crystal, space group, theory, result
Ba3Pd7In2, "R-3m, #166", r²SCAN, states at the Fermi level per eV per atom of its element (Ba 5d) 0.33; states at the Fermi level per eV per atom of its element (Pd 4d) 0.21; states at the Fermi level per eV per atom of its element (In 5s) 0.083; states at the Fermi level per eV per atom of its element (In 5p) 0.53
Mg6Ga5Bi, "Cmmm, #65", r²SCAN, states at the Fermi level per eV per atom of its element (Ga 4s) 0.093; states at the Fermi level per eV per atom of its element (Ga 4p) 0.47; states at the Fermi level per eV per atom of its element (Bi 6s) 0.037; states at the Fermi level per eV per atom of its element (Bi 6p) 0.38